DFT results

According to r²SCAN+rVV10, a surface O atom (bonded to 2 Hf, and to P of the adsorbate; 0.1 Å above the adsorbate-free surface's top heavy atom) beside reacted PCl3 (split into Cl2P (on Hf and O) and Cl (on Hf)) on bare monoclinic HfO2(-111) (coverage 0.76 per nm²) (remark: other products may be lower) has a shortest bond length O-Hf of 2.22 Å, a longest bond length O-Hf of 2.33 Å and a bond length O-P (to the adsorbate) of 1.56 Å.